{"compound": "a free-standing (101) film of 6 cation layers cut from tetragonal (P42/nmc) ZrO2", "system": "indexed on a 3.6 × 3.6 × 5.2 Å cell, bare, doped with 1 Si for Zr per 45 Å² cell, dopants in the second cation layer", "method": "r2SCAN+rVV10", "remark": "not checked against measurements", "mean Si ECoN": 4.0, "average bond length d_avg at the Si site [angstrom]": 1.679, "mean QTAIM charge of Si [e]": 3.20, "mean change in the vectors of bonds distant from the dopant sites [angstrom]": 0.04}
{"compound": "freestanding (001)-oriented Hf₀.₅Zr₀.₅O₂ thin film 6 cation layers thick, cut from the ferroelectric orthorhombic Pca2_1 phase", "system": "polar axis c, Hf and Zr in alternate planes, 1×2 cell, with 2 × (OH⁻ added on the positive face and H⁺ added on the negative face), doped with 1 Si for Hf per 53 Å² cell, dopants in the outermost cation layer at the polarization's positive face", "method": "r2SCAN+rVV10", "remark": "not checked against measurements", "mean Si ECoN": 4.6, "average bond length d_avg at the Si site [angstrom]": 1.725, "mean QTAIM charge of Si [e]": 3.19, "mean change in the vectors of bonds distant from the dopant sites [angstrom]": 0.01}